Simulation summary

r2SCAN run on Hf (P63/mmc), (10-12) coherent twin boundary (remark: rough) finished: expansion normal to the fault plane = -0.03 Å
r2SCAN run on intrinsic-type stacking fault lying on (111) in substitutionally disordered ZB-GaAs0.917Bi0.083, no segregation finished: fault-normal expansion = 0.033 Å
r2SCAN run on half-way point of a 1/3[1-100] shear on the (0001) plane of a random hcp Ru0.667Ir0.333 alloy, no segregation (remark: rough) finished: fault-normal expansion = 0.11 Å
r2SCAN run on CdTe (F-43m), antiphase boundary on (110), after sliding sideways from the ideal structure finished: expansion normal to the fault plane = 0.142 Å
r2SCAN run on fault with slip vector ½ × 1/6[11-2] on (111) in a random fcc Cu0.5Au0.5 alloy, no segregation (remark: rough) finished: fault-normal expansion = 0.06 Å
r2SCAN run on CdSe (P63mc), extrinsic-type stacking fault on the (0001) plane finished: expansion normal to the fault plane = 0.003 Å, electron potential-energy step across the fault, towards the cation face = -0.081 eV
r2SCAN run on BeTe (F-43m), (111) coherent twin boundary, ortho-twin finished: expansion normal to the fault plane = 0.019 Å, electron potential-energy step across the fault, towards the cation face = -0.021 eV
r2SCAN run on InP (F-43m), intrinsic stacking fault on (111), under 2% compressive biaxial strain in the plane finished: expansion normal to the fault plane = 0.01 Å, electron potential-energy step across the fault, towards the cation face = 0.014 eV
r2SCAN run on InAs (F-43m), coherent twin boundary on (111), a rotation twin finished: expansion normal to the fault plane = 0.005 Å, electron potential-energy step across the fault, towards the cation face = 0.012 eV
r2SCAN run on InN (P63mc), (0001) I2 intrinsic stacking fault, p-type, carrier concentration 10×10²⁰ cm⁻³ finished: expansion normal to the fault plane = 0.036 Å
r2SCAN run on GaN (F-43m), antiphase boundary on (112), after sliding sideways from the ideal structure, mean of two inequivalent boundaries finished: expansion normal to the fault plane = 0.23 Å
r2SCAN run on BAs (F-43m), (112) APB, average of two inequivalent boundaries finished: expansion normal to the fault plane = 0.025 Å